{"formula": "In3GaAl2As6", "sg": "P3m1", "xc": "r2SCAN", "CBM effective mass [m_0]": 0.06}
{"formula": "Mo1 Ni1", "sg": "Pmma, no. 51", "case": "+4.5% shear strain between [001] and [100]", "xc": "PBEsol", "minimum optical phonon frequency ω_min at the Γ point (imaginary modes negative) [cm⁻¹]": 71.26}
{"formula": "Ga1 Ge4 In3 O14", "sg": "R-3m, no. 166", "xc": "PBEsol", "bulk modulus K [GPa]": 214}
{"formula": "Be1 Li1 O4 V1", "sg": "I-4, no. 82", "xc": "r2SCAN-L", "CBM effective mass [m_0]": 4.38}
{"formula": "Cs1 P1 Sn1", "sg": "R3m, no. 160", "xc": "LDA", "CBM effective mass [m_0]": 0.30}
{"formula": "Pb3CdSe4", "sg": "C2/m", "case": "-1.5% biaxial strain in the (010) plane", "xc": "r2SCAN", "maximum distance from Pb to its first-shell neighbors [Å]": 3.156, "out-of-plane strain normal to (010) [%]": 1.443}
{"formula": "Co2 In1 Mg1", "sg": "Fm-3m, no. 225", "xc": "PBEsol", "heat of formation [eV atom⁻¹]": 0.1}
{"formula": "Au1 Mg1 Pd1", "sg": "I4mm, no. 107", "xc": "r2SCAN", "heat of formation [eV atom⁻¹]": -0.5}
{"formula": "Ag1 S2 Y1", "sg": "P2/m, no. 10", "xc": "PET-OMat-S+D3(BJ) (machine-learned potential)", "Hill shear modulus [GPa]": 17.85, "VRH-averaged elastic modulus E [GPa]": 48.63, "Poisson's ratio (Voigt–Reuss–Hill average)": 0.362, "polycrystalline longitudinal sound velocity [km s⁻¹]": 4.104, "transverse sound velocity vt of the polycrystalline aggregate [km s⁻¹]": 1.907, "elastic-constant Debye temperature TD [K]": 228.0}
{"formula": "Co2 Hf1 Si2", "sg": "I4/mmm, no. 139", "case": "+1.5% biaxial strain in the (100) plane", "xc": "r2SCAN", "calculated band gap Eg [eV]": 0.0}
{"formula": "Rb2LiIrBr6", "sg": "P-3m1", "xc": "PBEsol", "minimum optical phonon frequency ω_min at the Γ point (imaginary modes negative) [cm⁻¹]": 22.92, "average ε∞": 3.607, "orientationally averaged refractive index in the long-wavelength limit": 1.899, "birefringence n∥ − n⊥ relative to the optic axis": -0.021}
{"formula": "N2 Sr1 Ti1", "sg": "P4/nmm, no. 129", "xc": "r2SCAN", "V/N [A^3/atom]": 15}